We ran r2SCAN meta-GGA on InN (space group P63mc) (wurtzite structure, in shear on (0001) along [2-1-10], other stresses relaxed) and found that its initial shear modulus is 51 GPa. When Fe (space group #229) (pure shear stress on the (123) plane in the [11-1] direction) is calculated with DFT (PBEsol), the initial shear modulus is 90 GPa.